r2SCAN molecular dynamics predicts that the recoil ejection of HfF5 from the surface of reconstructed clean monoclinic HfO2(001) in which each replaced O then gave way to 2 F, at 8.5 per nm² (kick along the outward normal to the group HfF5 as a whole with ligands that it shared with its neighbours, which has 1 Hf-O, 1 Hf-F and 5 F-Hf bonds to the surface and whose Hf lies 1.57 Å below the highest atom, 1.06 nm² cell at 0 K, one trajectory after a recoil of 9.425 eV) (remark: may be off, as the trajectory didn't conserve energy well) has a ΔE_pot at 23.04 fs of 1.75 eV, a ΔE_pot at 47.04 fs of 2.95 eV, a ΔE_pot at 77.04 fs of 4.29 eV, a ΔE_pot at 112.64 fs of 5.61 eV, a ΔE_pot at 169.64 fs of 5.85 eV and a ΔE_pot at 253.64 fs of 6.56 eV.
r2SCAN molecular dynamics gives the recoil ejection of TiO2 from the surface of TiN(100) slab, bare before N was replaced by 2 O at 1.4 per nm² (kick along the outward normal to the group TiO2 as a whole with ligands that it shared with its neighbours, which has 4 Ti-N and 4 O-Ti bonds to the surface and whose Ti lies 1.65 Å below the highest atom, 0.71 nm² cell at 0 K, one trajectory after a recoil of 13.15 eV) a ΔE_pot at 97.62 fs of 9.95 eV, a ΔE_pot at 122.35 fs of 10.00 eV and a ΔE_pot at 151.57 fs of 9.29 eV.
r2SCAN molecular dynamics predicts that the recoil ejection of SiI from the surface of Si(100)(2×1) with H–Si–Si–H dimers after replacement of H by I to a coverage of 6.8 × 10¹⁴ atoms/cm² (kick along the outward normal to the group SiI as a whole, which has 3 Si-Si bonds to the surface and whose Si lies 2.45 Å below the highest atom, 1.18 nm² cell at 0 K, one trajectory after a recoil of 27.43 eV) has a ΔE_pot at 67.3 fs of 7.26 eV, a ΔE_pot at 77.73 fs of 7.89 eV, a ΔE_pot at 88.36 fs of 8.39 eV, a ΔE_pot at 134.21 fs of 9.19 eV and a ΔE_pot at 147.35 fs of 9.27 eV.
r2SCAN molecular dynamics predicts that the recoil ejection of AlCl2 from the surface of Cl/Al(100) at a coverage of 6.3 atoms/nm² (kick along the outward normal to the group AlCl2 as a whole, which has 2 Al-Cl bonds to the surface and whose Al lies 1.81 Å below the highest atom, 1.27 nm² cell at 0 K, one trajectory after a recoil of 2.807 eV) has a ΔE_pot at 23.28 fs of 0.52 eV, a ΔE_pot at 50.49 fs of 1.02 eV, a ΔE_pot at 97.24 fs of 1.33 eV, a ΔE_pot at 186.84 fs of 1.56 eV and a ΔE_pot at 330.98 fs of 1.60 eV.
r2SCAN molecular dynamics gives one impact of a neutral 15 eV Ar atom on bare Cu(111) plus 9.1 Cl/nm² (incident along the normal, aimed at a point 0.1 Å from the highest Cu atom, on a line that passes 1.83 Å from Cl 1.6 Å above the top and 1.97 Å from Cl 1.6 Å above the top, slab at 0 K, depths below the host's highest atom, negative above it) (remark: one trajectory, not a mean) a ΔE_pot at 1.3 fs of -0.02 eV, a ΔE_pot at 8.9 fs of 0.11 eV, a ΔE_pot at 16.7 fs of 1.11 eV, a ΔE_pot at 25 fs of 4.51 eV, a ΔE_pot at 31 fs of 7.18 eV and a ΔE_pot at 38.9 fs of 7.80 eV.
r2SCAN molecular dynamics predicts that one impact of a neutral 50 eV Ar atom on (0001) surface of β-Si3N4 bearing 6.0 OH and 6.0 NH per nm² (incident along the normal, aimed at a point 0.1 Å from the highest Si atom, on a line that passes 0.96 Å from O 1.2 Å above the top and 1.84 Å from H 1.1 Å above the top, slab at 0 K, depths below the host's highest atom, negative above it) (remark: one trajectory, not a mean) has a ΔE_pot at 39.1 fs of 25.59 eV, a ΔE_pot at 73.5 fs of 27.51 eV, a ΔE_pot at 89.3 fs of 23.52 eV, a ΔE_pot at 104.4 fs of 21.40 eV, a ΔE_pot at 134.1 fs of 18.83 eV and a ΔE_pot at 174.9 fs of 18.19 eV.
r2SCAN molecular dynamics predicts that one impact of a neutral 25 eV Cl atom on free h-BN monolayer in vacuum (incident along the normal, on a line that passes 0.71 Å from B at the top and 0.73 Å from N at the top, slab at 0 K, depths below the host's highest atom, negative above it) (remark: one trajectory, not a mean) has a ΔE_pot at 52.8 fs of 16.05 eV, a ΔE_pot at 93.8 fs of 13.36 eV, a ΔE_pot at 129.8 fs of 13.64 eV, a ΔE_pot at 161 fs of 11.15 eV, a ΔE_pot at 241.3 fs of 10.43 eV and a ΔE_pot at 283.2 fs of 9.43 eV.
r2SCAN molecular dynamics predicts that the recoil ejection of WCl from the surface of Cl/W(110) at a coverage of 10.6 atoms/nm² (kick along the outward normal to the group WCl as a whole, which has 10 W-W bonds to the surface and whose W lies 2.38 Å below the highest atom, 0.85 nm² cell at 0 K, one trajectory after a recoil of 10.86 eV) has a ΔE_pot at 16.95 fs of 0.97 eV, a ΔE_pot at 35.48 fs of 2.36 eV, a ΔE_pot at 55.93 fs of 4.32 eV, a ΔE_pot at 77.99 fs of 6.04 eV, a ΔE_pot at 106 fs of 7.34 eV and a ΔE_pot at 141.72 fs of 7.68 eV.